r2SCAN with semicore states run on a-InGaZnO4 cooled at a rate of 270 × 10¹² K/s, O atom (bonded to 4 Zn at 1.92 to 2.21 Å), no defects, quench #2 (remark: such values missed their lab check; a learned potential made the glass) finished: C_Q (e²qQ/h) of ¹⁷O = -2.79 MHz